Computed values

the (100) orthorhombic MgZr2TiBi2 surface in No. 71 (6.3-Å-thick slab) was studied in DFT (PBE), where its mean distance to the nearest neighbour equals 2.928 Å, its distance between the film's outermost nuclei equals 4.940 Å and its shortest distance between two atoms equals 2.802 Å.

Within DFT (PBE), the (010) orthorhombic TaWO4 surface in No. 65 (3.6-Å-thick slab) is found to have a surface energy of 1.3 J/m².

rhombohedral TaSiC2 in No. 160 was studied in MACE-MPA-0 (machine-learned potential), where its formation energy equals 0.0 eV per atom.

Within DFT (PBE), an Y-on-Ba substitution (Y(Ba)) in tetragonal Ba2ZnTeO6 in No. 139 (1 out of 6) (remark: doubtful: it includes the strain energy of another functional's geometry) is found to have a substitution energy of -1.6 eV.

Within DFT (PBE), the (11-20) rhombohedral SnSi4C3Ge2 surface in No. 160 (7.0-Å-thick slab) is found to have a surface energy of 0.8 J/m².

Within DFT (PBE), the (010) surface of SiGe in Amm2 (5.9 Å film, hydrogen-capped) is found to have an ionization energy of 4.7 eV.

Within DFT (PBE), orthorhombic CoCuGe2 in No. 31 is found to have a lattice constant a of 3.530 Å, a lattice constant b of 5.423 Å, a lattice constant c of 5.916 Å, a density of 7.851 g/cm³, a mean distance to the nearest neighbour of 2.379 Å and a shortest distance between two atoms of 2.360 Å.

Within DFT (PBEsol), the (11-20) rhombohedral PbSnSSe surface in No. 160 (8.4-Å-thick slab) is found to have an ionization energy of 4.6 eV.